Calculated properties

Al₂InBeAsSe₄ (P1, No. 1)
functional: r2SCAN+rVV10
ΔHf: -0.82 eV atom⁻¹

Gd25Rh53 (P-6m2)
functional: r²SCAN
modulus of rigidity (G): 62 GPa
Young's modulus E: 164 GPa

NaTiSe₄ (sodium titanium selenide) (P2₁/c, No. 14), (110) face
functional: r²SCAN
molecular H₂ adsorption energy (DFT, r2SCAN): -0.09 eV

MgBe₃Te₄ (magnesium beryllium telluride) (I-42m, No. 121)
functional: r2SCAN+rVV10
atomic volume: 24.9 Å^3/atom

Li₂PbHgTe₄ (lithium lead mercury telluride) (I-42m, No. 121)
functional: HSE
calculated direct band gap: 0.61 eV

Pd₃Pt₃SnSi₂ (palladium platinum tin silicide) (P-6, No. 174)
functional: r²SCAN
ρ: 12.97 g/cc
energy relative to the most stable decomposition products: 37 meV atom⁻¹
cohesive energy Ec: 5.32 eV atom⁻¹
total DOS at the Fermi energy: 0.17 per eV per atom

Sn₁₅AcBa₁₆O₄₇F (P1, No. 1)
functional: B3LYP
magnetic moment: 0.00 μB/atom

Ba₂MgSe₃ (barium magnesium selenide) (Pnma, No. 62)
functional: HSE
calculated direct band gap: 2.86 eV
bandgap calculated with spin–orbit coupling (SOC): 2.74 eV

Ba-Mn-Bi compound BaMn₂Bi₂ (P-3m1, No. 164)
functional: r2SCAN+rVV10
atomic volume: 31.6 Å^3/atom

Nb₄Pb₂C₃ (niobium lead carbide) (P-3m1, No. 164)
functional: r2SCAN+rVV10
atomic volume: 16.1 Å^3/atom

H-type La₂Si₂O₇ (001) surface, against: SiC
functional: r²SCAN
remark: from the mean of two faces 0.5 eV apart; about 0.9 eV more on a face of like energy
semi-local DFT ionization potential (IP): 6.44 eV
electron affinity at the semilocal level: 1.07 eV

CuGdGe₂₄Si₃₂P₅H (P1, No. 1)
functional: r²SCAN
ΔHf: 0.01 eV atom⁻¹

Rh₂BiSb (rhodium bismuth antimonide) (P2₁/m, No. 11)
functional: r2SCAN+D4
atomic volume: 19.9 Å^3/atom

Ti₂PSe₂ (P-3m1, No. 164)
functional: r²SCAN
atomic volume: 20.1 Å^3/atom

BeSe (R3m)
functional: HSE06+D3
calculated direct band gap: 5.10 eV
bandgap calculated with spin–orbit coupling (SOC): 3.56 eV
ρ: 4.46 g/cc
energy relative to the most stable decomposition products: -927 meV atom⁻¹
measured: BeSe (F-43m): band gap = 4.2 eV; BeSe (sphalerite, F-43m): density = 4.315 g/cm³; BeSe (zincblende, F-43m): smallest direct gap = 5.5 eV (direct gap at zone centre)

Li₃SiTe₃ (P-31m, No. 162)
functional: r2SCAN+rVV10
modulus of rigidity (G): 7 GPa
Young's modulus E: 19 GPa

YCu₃O₆ (yttrium copper oxide) (I4₁/a, No. 88)
functional: HSEsol
ΔHf: -1.25 eV atom⁻¹

PbLaRhTiO6 (Pc)
functional: r²SCAN
remark: with spin-orbit coupling
energy relative to the most stable decomposition products: 41 meV atom⁻¹

Sc₃Pb₂N₂ (scandium lead nitride) (R-3m, No. 166)
functional: r²SCAN
ρ: 7.33 g/cc
cohesive energy Ec: 5.18 eV atom⁻¹
total DOS at the Fermi energy: 0.473 per eV per atom

MgZnAl₄O₈ (magnesium zinc aluminum oxide) (F-43m, No. 216)
functional: r²SCAN
atomic volume: 9.4 Å^3/atom

Ir₂Ga₂Ge (iridium gallium germanide) (Pbcn, No. 60)
functional: a learned potential, on a structure that the potential relaxed and DFT didn't
volume of the MLFF-optimized structure without DFT optimization: 15.27 Å^3/atom
E_f (MLIP energy and geometry, not DFT-relaxed): -0.465 eV atom⁻¹
energy relative to competing phases from a machine-learning potential, on a geometry optimized with the potential but not with DFT: 12 meV atom⁻¹

Hf-Fe-Co compound HfFeCo₂ (P4/mmm, No. 123), (111) face
functional: r²SCAN
work function: 3.66 eV

SnIn₂Sc₄ZnS₁₂ (P2₁, No. 4)
functional: r²SCAN
calculated bandgap energy: 2.17 eV

Lu-Ni-Cu compound LuNi₃Cu₂ (R3m, No. 160)
functional: r²SCAN
ρ: 10.22 g/cc
energy relative to the most stable decomposition products: 18 meV atom⁻¹
cohesive energy Ec: 4.60 eV atom⁻¹
total DOS at the Fermi energy: 0.52 per eV per atom

Ag₅Sb (silver antimonide) (Pmmn, No. 59)
functional: r²SCAN
K0: 90 GPa

Ca₂UN₃ (calcium uranium nitride) (C2/m, No. 12)
functional: r²SCAN
magnetic moment: 0.00 μB/atom

Hf2N2Po (P21/m), (100) surface
functional: r²SCAN
surface energy: 0.46 J/m^2

Hf₂AgN (hafnium silver nitride) (Cmcm, No. 63)
functional: r²SCAN
modulus of rigidity (G): 77 GPa
Young's modulus E: 198 GPa

KBa₃Cu₈S₈ (potassium barium copper sulfide) (C2/m, No. 12), (221) face
functional: the study of adsorption in HSE06+D4 (starting from r2SCAN's structures)
adsorption energy of hydrogen from HSE06 with the D4 dispersion correction: -0.05 eV
CH₃ adsorption energy (HSE06+D4): 0.74 eV
HSE06+D4 adsorption energy difference ΔE_H* − ΔE_CH₃*: -0.80 eV

Ta2WMo2O14 (P-1)
functional: r2SCAN+rVV10
ρ: 6.04 g/cc
energy relative to the most stable decomposition products: 25 meV atom⁻¹
cohesive energy Ec: 6.55 eV atom⁻¹

Nb16InPbSi6C8 (P-62m)
functional: r²SCAN
ρ: 7.43 g/cc
energy relative to the most stable decomposition products: 91 meV atom⁻¹
cohesive energy Ec: 6.72 eV atom⁻¹
total DOS at the Fermi energy: 0.38 per eV per atom

SrAu2S2 (I41/amd)
functional: r2SCAN+rVV10
ΔHf: -1.02 eV atom⁻¹